{"compound": "Nb2Zn3Ga", "space_group": "R-3m", "system": "Zr substituting for Nb, 1 in 8", "method": "HSE06 hybrid DFT", "mean density of states in a window of roughly ±0.4 eV centred on E_F [states/eV per atom]": 0.354}
{"compound": "AuCu5", "space_group": "P-62m", "system": "neutral Cu vacancy (next to 2 Au and 10 Cu), 36-atom cell", "method": "N12", "mean density of states in a window of roughly ±0.4 eV centred on E_F [states/eV per atom]": 0.287}